{"formula": "Hf6Sn3SiO20", "sg": "P2/c", "xc": "HSE06 hybrid DFT", "magnetic moment per atom [μ_B/atom]": 0.0}
{"formula": "orthorhombic aluminum(I) oxide", "sg": "No. 69", "xc": "HSE06+D3", "magnetic moment per atom [μ_B/atom]": 0.0}
{"formula": "tetragonal Y5SiS4", "sg": "No. 87", "xc": "r2SCAN meta-GGA", "magnetic moment per atom [μ_B/atom]": 0.0}
{"formula": "skippenite (Bi2TeSe2)", "sg": "No. 166", "xc": "r2SCAN+rVV10", "magnetic moment per atom [μ_B/atom]": 0.0}
{"formula": "LiMg6B2", "sg": "P3m1", "xc": "DFT (PBEsol)", "magnetic moment per atom [μ_B/atom]": 0.0}
{"formula": "orthorhombic KZnCrO4F", "sg": "No. 33", "xc": "r2SCAN meta-GGA", "magnetic moment per atom [μ_B/atom]": 0.0}
{"formula": "cubic TlPbF3", "sg": "No. 221", "xc": "r2SCAN+rVV10", "magnetic moment per atom [μ_B/atom]": 0.0}
{"formula": "orthorhombic Cu64O", "sg": "No. 38", "xc": "r2SCAN meta-GGA", "magnetic moment per atom [μ_B/atom]": 0.0}
{"formula": "tetragonal BeAl2SiN4", "sg": "No. 82", "xc": "HSE06 hybrid DFT", "magnetic moment per atom [μ_B/atom]": 0.0}
{"formula": "orthorhombic CsGeBi", "sg": "No. 20", "xc": "r2SCANh", "magnetic moment per atom [μ_B/atom]": 0.0}
{"formula": "monoclinic Mg2Ge5N8", "sg": "No. 11", "xc": "r2SCAN meta-GGA", "magnetic moment per atom [μ_B/atom]": 0.0}
{"formula": "Pd3Pt2In3", "sg": "Cmmm", "xc": "r2SCAN meta-GGA", "magnetic moment per atom [μ_B/atom]": 0.0}
{"formula": "trigonal MgBe2Ta6O11", "sg": "No. 164", "xc": "r2SCAN meta-GGA", "magnetic moment per atom [μ_B/atom]": 0.0}
{"formula": "rhombohedral ScTa2N3", "sg": "No. 166", "xc": "r2SCAN meta-GGA", "magnetic moment per atom [μ_B/atom]": 0.0}
{"formula": "tetragonal Sr2RhMoO6", "sg": "No. 87", "xc": "r2SCAN+U", "remark": "the magnetic order is undecided", "magnetic moment per atom [μ_B/atom]": 0.1}
{"formula": "monoclinic HfNb2S9", "sg": "No. 11", "xc": "rVV10", "magnetic moment per atom [μ_B/atom]": 0.0}
{"formula": "tetragonal Hg2SnSiP4", "sg": "No. 82", "xc": "r2SCAN meta-GGA", "magnetic moment per atom [μ_B/atom]": 0.0}
{"formula": "Zn2SbI", "sg": "I-42d", "xc": "r2SCAN meta-GGA", "magnetic moment per atom [μ_B/atom]": 0.0}
{"formula": "monoclinic Ru3OsGa4Al4", "sg": "No. 5", "xc": "r2SCAN meta-GGA", "magnetic moment per atom [μ_B/atom]": 0.0}
{"formula": "orthorhombic Na2MgTe2", "sg": "No. 72", "xc": "r2SCAN+rVV10", "magnetic moment per atom [μ_B/atom]": 0.0}
{"formula": "triclinic Ti6TaV3O22", "sg": "No. 1", "xc": "r2SCAN+U", "magnetic moment per atom [μ_B/atom]": 0.0}
{"formula": "orthorhombic Mg2PdO4", "sg": "No. 65", "xc": "r2SCAN+rVV10", "magnetic moment per atom [μ_B/atom]": 0.0}
{"formula": "CuSi2N3", "sg": "Imm2", "xc": "HSE06 hybrid DFT", "magnetic moment per atom [μ_B/atom]": 0.0}
{"formula": "tetragonal iron germanium sulfide", "sg": "No. 82", "xc": "r2SCANh", "magnetic moment per atom [μ_B/atom]": 0.0}